With r2SCAN ΔSCF on r2SCAN+rVV10 geometries, we obtain for an O atom (in C5H7O2; bonded to C, and to 3 La of the surface) of reacted acetylacetone (enol) (split into C5H7O2 (on La) and H (on O)) on adsorbate-free hexagonal La2O3(0001) (adsorbate coverage of 0.83 per nm²) (remark: its lab check passed, but had no case like this; the substrate's O line converged slowly; other products may be lower; a little less sure, as it converged slowly) an E_B(O 1s) − E_B(substrate O 1s) of 3.01 eV and an O 1s XPS shift due to final-state effects, measured from the substrate's own peak of 0.98 eV.
Calculations on hydrolysis of the Si–N bond in the silicon nitride cluster model SiF3-N(SiH3)2 by water in aqueous solution (without additional explicit water molecules, etchant 1 mol L⁻¹, associative route) with LC-ωPBE-D3(BJ)/SMD//B3LYP-D4 (remark: this method missed its lab check) yield a relative Gibbs energy of the pre-reactive complex (25 °C, separated reactants as zero) of 21.8 kJ mol⁻¹, an activation free energy from the separated reactants to the first transition state (Si–O bond formation) at 25 °C of 28.2 kJ mol⁻¹, a ΔG of the first intermediate (adduct) vs. separated reactants at 25 °C of 26.0 kJ mol⁻¹, a Gibbs energy ΔG of transition state 2 (transfer of hydrogen) relative to the infinitely separated reactants at 25 °C of 110.9 kJ mol⁻¹, a free energy of intermediate 2 (an adduct) with respect to the isolated reactants at 25 °C of 0.8 kJ mol⁻¹ and a Gibbs free energy of TS3 (Si-N bond cleavage) relative to the separated reactants at 25 °C of 12.6 kJ mol⁻¹.
Calculations on an O atom (neighbours Ga at 1.80 Å (which has 3 O), Zn at 1.98 Å (5 O), Zn at 1.98 Å (5 O); 2.04 Å from the defect) at an O vacancy with one H 3.6 Å away (charge 0; as H on metal; the missing O was bonded to 2 Ga and 1 Zn; the metals nearest to the vacant site are Ga at 1.6 Å, Ga at 1.8 Å, Zn at 2.1 Å, Ga at 3.2 Å and Ga at 3.3 Å) in amorphous Ga-Zn oxide (Ga:Zn = 2:1) with HSE06 on r2SCAN geometries (remark: not checked against measurements; a learned potential made the glass; this form is never the stable one in HSE06) yield a ¹⁷O isotropic hyperfine coupling constant of -24.0 MHz, a ¹⁷O hyperfine principal value (smallest in magnitude) of -10.5 MHz, an intermediate-magnitude ¹⁷O A-tensor principal component of -10.8 MHz and a largest-magnitude principal value of the ¹⁷O hyperfine tensor of -50.9 MHz.
With r2SCAN+rVV10, we obtain for the reaction B-C + CH3OH → B-OCH3 + H-C of one molecule with one B-C bond in a-SiBCN containing 8 at.% H (Si28B24N54C8H10 cell) (at one 1.55 Å bond picked as typical, with the attacked B bonded to 2 N and 1 C, and the leaving C to 2 B and 2 Si at angles of 99°, 111° and 118° to the bond, in the product) (remark: the glass is a bond-switching model) a distance of the departing carbon atom from the attacked boron atom of 2.75 Å, a distance between the attacked B and the O of the molecule of 1.36 Å, a d(O_molecule–H_transferred) of 2.73 Å and a d(C_leaving–H_transferred) of 1.06 Å.
Calculations on an In atom (bonded to 4 O; to 5 O without the defect; 2.63 Å from the defect) at interstitial H (charge -1; as H on metal; nearest metals Zn at 1.7 Å, Zn at 1.7 Å, Zn at 2.6 Å, In at 2.6 Å and In at 3.3 Å) in amorphous InZnO_x (In/Zn = 1/5) with HSE06 on r2SCAN geometries (remark: such values missed their lab check, which had only other elements; a learned potential made the glass; usually not the lowest form at this charge; the sign means little, as η is near 1) yield a quadrupole coupling constant C_Q of ¹¹⁵In of 154 MHz.
Calculations on a C atom (in C4H10Al; bonded to 2 H, C and Al; C-C 1.54 Å, C-Al 2.07 Å) of reacted AlEt3 (split into C4H10Al (on O) and C2H5 (on Zn)) on hydroxylated wurtzite ZnO(0001), with 5.6 bridging OH per nm² (coverage 0.92 per nm²) with r2SCAN ΔSCF on r2SCAN+rVV10 geometries (remark: its lab check passed, but had no case like this; the slab has an unscreened polarization field; the slab's own field lowers the top's lines by roughly 0.2 eV against the substrate's; other products may be lower) yield an E_B(C 1s) (adsorbate-free surface E_vac = 0, calibrated to one experimental line) of 287.14 eV.
With r2SCAN+rVV10, we obtain for a 4-layer stack of GaSe in AbbA CaaC AbbA BaaB stacking (sites lettered from the bottom, anions in capitals) a Δz between the facing atomic planes of layers 1 and 2 (bottom layer = 1) of 3.309 Å, a Δz between the facing atomic planes of layers 2 and 3 (bottom layer = 1) of 3.302 Å and a Δz between the facing atomic planes of layers 3 and 4 (bottom layer = 1) of 3.330 Å.
With r2SCAN ΔSCF, we obtain for a Ga atom (neighbours O at 1.83, 1.83 and 1.88 Å; H at 1.62 and 2.17 Å; nearest metal Ga at 3.05 Å; 1.62 Å from the defect) at an O vacancy holding two H (charge 0; as two H on metals; the missing O was bonded to 3 Ga; nearest metals Ga at 1.7 Å, Ga at 1.9 Å, Ga at 2.3 Å, Ga at 3.3 Å and Ga at 3.4 Å) in amorphous GaZnO_x (Ga/Zn = 5/1) (remark: not checked against measurements; a learned potential made the glass) a Ga 2p XPS binding energy shift vs. the mean over Ga atoms in the defect-free film of 0.23 eV.
With r²SCAN, we obtain for an O atom (bonded to 1 In, 1 Ga and 1 Zn; 3.27 Å from the defect) at an O vacancy (charge +2; the missing O was bonded to 1 In and 3 Zn; nearest metals Zn at 1.8 Å, Zn at 2.0 Å, Zn at 2.2 Å, In at 2.4 Å and Ga at 3.5 Å) in a-InGaZnO (In:Ga:Zn = 1:1:4) (remark: such values missed their lab check; a learned potential made the glass) a NQCC C_Q for ¹⁷O of 3.78 MHz and a quadrupolar asymmetry parameter η_Q of 0.11.
With HISS, we obtain for O on As's site in zinc-blende AlAs in F-43m (net spin 0 μB at charge +1 and 1 μB at charge 0) (remark: other motions may carry the capture; such barriers missed their lab check, and real ones can be far lower) an electron capture barrier from Marcus theory (initial charge state +1) of 0.02 eV.
Calculations on the reaction AlH(Me-amd)* → Al(Me-amd)* + H* on Ni(111) (Me-amd: N,N'-dimethylacetamidinate) with rev-vdW-DF2 (remark: this method puts whole depositions too far uphill) yield a reaction energy E_rxn, non-interacting separate adsorbates of -0.67 eV.
Calculations on sulfur at the oxygen position paired with magnesium at the silicon position in low quartz (silicon(IV) oxide) (charge +1, spin 1/2, about C1 symmetry, nucleus: O with 1 Si at 1.57 Å and 1 Mg at 1.84 Å, 3.06 Å from the atom with the most spin) with r2SCAN on HSE06 geometries (remark: this charge is never the stable one; in a test radical the isotropic part was over 25% off the all-electron value) yield a ¹⁷O Fermi contact term of -5.32 MHz and an anisotropic ¹⁷O hyperfine coupling constant b (A∥ = a + 2b) of -1.72 MHz.